| Compound | Symmetry | Case | Functional | Result |
|---|---|---|---|---|
| NaSrVO4 | Cmcm, #63 | - | r²SCAN | calculated Eg 4.05 eV |
| PbSn6GeS8 | R3, #146 | - | r2SCAN+rVV10 | formation energy -0.46 eV/atom |
| NbCr2C2(0001) surface | P-3m1, #164 | - | r²SCAN | electron work function 4.01 eV |
| Co3Ni4Pt(20-21) surface | P-6m2, #187 | - | r²SCAN | surface energy σ 2.23 J/m² |
| BNO4 | Pbcm, #57 | - | r2SCAN+rVV10 | calculated Eg 3.84 eV |
| Fe11Ti4O20 | C2/c, #15 | transition: Curie | r2SCAN+U fit to orders | mean-field estimate of the Curie point from Jij fitted to spin-configuration energies 434 K; θCW (fit to energies of magnetic configurations) -148 K; spin-wave bandwidth (total-energy mapping method) 99 meV; magnon stiffness by total-energy mapping analysis 50 meV Å² |
| NiW2O7 | P1, #1 | - | r2SCAN+U+rVV10 | V/N 11.2 Å3/atom |
| La2FeCrO6 | P21/c | - | r2SCAN+U | largest local moment 3.97 μ_B; μ_0M_s 0.19 T; energy gain of the FM state over the most stable alternative spin configuration -24 meV per magnetic atom |